orthorhombic Sc3YGaN5 in Imm2 was studied in PBEsol, where its lowest optical phonon at the zone centre (negative if imaginary) equals -97.45 cm⁻¹. NaTlAu2I4 in I222 was studied in PET-OMAD-S (machine-learned potential) (remark: doubtful: it relaxed to a cell whose proportions differ from the given one's by over 8%), where its lowest optical phonon at the zone centre (negative if imaginary) equals 24.85 cm⁻¹. Within MACE-MPA-0 (machine-learned potential), KLiSn4Cl10 in I422 is found to have a lowest optical phonon at the zone centre (negative if imaginary) of -164.0 cm⁻¹. tetragonal Ir2PtCu in P4/mmm was studied in rVV10, where its lowest optical phonon at the zone centre (negative if imaginary) equals 82.69 cm⁻¹. triclinic C10H10Cl2HgN6O2 in P-1 (under 3 GPa) was studied in r2SCAN+D3(BJ), where its lowest optical phonon at the zone centre (negative if imaginary) equals 24.97 cm⁻¹. Within r²SCAN, UV2 in Fd-3m is found to have a lowest optical phonon at the zone centre (negative if imaginary) of 97.73 cm⁻¹. Within EAM (force field), FePtAuCu in I-4m2 is found to have a lowest optical phonon at the zone centre (negative if imaginary) of 91.17 cm⁻¹. monoclinic Na2H2Te in C2/c was studied in PET-OMat-S (machine-learned potential), where its lowest optical phonon at the zone centre (negative if imaginary) equals 37.11 cm⁻¹.